baddeleyite-type hafnia, complex of the H interstitial and an Y-for-Hf substitution by PBE0 -> binding energy (positive if bound) for (Y_Hf-H_i)^{1+} formed from Y_Hf^{0} + H_i^{1+} 0.21 eV, binding energy (positive if bound) for (Y_Hf-H_i)^{0} formed from Y_Hf^{1-} + H_i^{1+} 0.40 eV, binding energy (positive if bound) for (Y_Hf-H_i)^{2-} formed from Y_Hf^{1-} + H_i^{1-} -0.08 eV
α-quartz SiO2 [P3221], C on Si's site next to Ga on Si's site by PBE0 (remark: the host may rearrange around C_Si–Ga_Si(+1)) -> binding energy (positive if bound) for (C_Si-Ga_Si)^{1+} formed from C_Si^{1+} + Ga_Si^{0} 0.88 eV
ordered Hf0.5Zr0.5O2 [Pc], complex of an O monovacancy and a W-for-Hf substitution, ordered mixed crystal by HSE -> binding energy (positive if bound) for Fermi level at the host's own trapped hole's level 0.18 eV, binding energy (positive if bound) for E_F = E_v + E_g/2 0.18 eV, binding energy (positive if bound) for neutral pair from neutral constituents 0.87 eV
beta-gallium(III) oxide [C2/m], complex of the H interstitial and a Cl-for-O substitution by PBE0 -> binding energy (positive if bound) for (Cl_O-H_i)^{2+} formed from Cl_O^{1+} + H_i^{1+} -0.35 eV